Computed values

[r²SCAN+rVV10 shifted to the HSE06 gap] YPuI₆ (space group No. 5): n∞ = 1.98, high-frequency dielectric constant ε∞ = 3.93, refractive index at 589 nm = 2.04, birefringence in the long-wavelength limit = 0.042, birefringence value (Δn) at λ = 589 nm = 0.053, Abbe number = 21
[r²SCAN+rVV10 shifted to the HSE06 gap] Cs₃GeS₃ (space group No. 12): n∞ = 2.00, high-frequency dielectric constant ε∞ = 4.02, refractive index at 589 nm = 2.09, birefringence in the long-wavelength limit = 0.012, birefringence value (Δn) at λ = 589 nm = 0.039, Abbe number = 14
[r²SCAN+rVV10 shifted to the HSE06 gap] RbGdZnS₃ (space group No. 63): n∞ = 2.18, high-frequency dielectric constant ε∞ = 4.75, refractive index at 589 nm = 2.27, birefringence in the long-wavelength limit = 0.111, birefringence value (Δn) at λ = 589 nm = 0.133, Abbe number = 17
[r²SCAN+rVV10 shifted to the HSE06 gap] C₆H₁₃O₃P (space group No. 11): n∞ = 1.58, high-frequency dielectric constant ε∞ = 2.51, refractive index at 589 nm = 1.60, birefringence in the long-wavelength limit = 0.023, birefringence value (Δn) at λ = 589 nm = 0.023, Abbe number = 73
[r²SCAN+rVV10 shifted to the HSE06 gap] CuAlGeTe₄ (space group No. 82): n∞ = 3.30, high-frequency dielectric constant ε∞ = 10.9, refractive index at 589 nm = 3.47, birefringence in the long-wavelength limit = 0.043, birefringence value (Δn) at λ = 589 nm = 0.236, photon energy at which the direct absorption coefficient reaches 1 μm⁻¹ = 1.38 eV
[r²SCAN+rVV10 shifted to the HSE06 gap] RhClF₈ (space group No. 2): n∞ = 1.85, high-frequency dielectric constant ε∞ = 3.44, refractive index at 589 nm = 1.90, birefringence in the long-wavelength limit = 0.242, birefringence value (Δn) at λ = 589 nm = 0.272, photon energy at which the direct absorption coefficient reaches 1 μm⁻¹ = 2.03 eV
[r²SCAN+U shifted to the HSE06 gap] MgFeP₄O₁₂ (space group No. 15): n∞ = 1.62, high-frequency dielectric constant ε∞ = 2.62, refractive index at 589 nm = 1.63, birefringence in the long-wavelength limit = 0.030, birefringence value (Δn) at λ = 589 nm = 0.031, Abbe number = 72
[r²SCAN shifted to the HSE06 gap] TiP₂S₆ (space group No. 84): n∞ = 2.68, high-frequency dielectric constant ε∞ = 7.18, refractive index at 589 nm = 3.63, birefringence in the long-wavelength limit = 0.384, birefringence value (Δn) at λ = 589 nm = 1.046, photon energy at which the direct absorption coefficient reaches 1 μm⁻¹ = 2.00 eV
[r²SCAN+U shifted to the HSE06 gap] FeAu2ScO6 (space group C2/c): n∞ = 2.48, high-frequency dielectric constant ε∞ = 6.13, refractive index at 589 nm = 2.67, birefringence in the long-wavelength limit = 0.528, birefringence value (Δn) at λ = 589 nm = 0.674, photon energy at which the direct absorption coefficient reaches 1 μm⁻¹ = 2.56 eV
[r²SCAN+U shifted to the HSE06 gap] calcium chromate(V) (space group No. 5): n∞ = 2.09, high-frequency dielectric constant ε∞ = 4.38, refractive index at 589 nm = 2.34, birefringence in the long-wavelength limit = 0.095, birefringence value (Δn) at λ = 589 nm = 0.217, photon energy at which the direct absorption coefficient reaches 1 μm⁻¹ = 2.33 eV
[r²SCAN+rVV10 shifted to the HSE06 gap] Tl₃Nd₂PmSe₆ (space group No. 12): n∞ = 2.74, high-frequency dielectric constant ε∞ = 7.49, refractive index at 589 nm = 3.01, birefringence in the long-wavelength limit = 0.041, birefringence value (Δn) at λ = 589 nm = 0.053, photon energy at which the direct absorption coefficient reaches 1 μm⁻¹ = 2.63 eV
[r²SCAN shifted to the HSE06 gap] Sr3CuNb2O9 (space group C2/m): n∞ = 2.00, high-frequency dielectric constant ε∞ = 3.98, refractive index at 589 nm = 2.03, birefringence in the long-wavelength limit = 0.053, birefringence value (Δn) at λ = 589 nm = 0.061, Abbe number = 40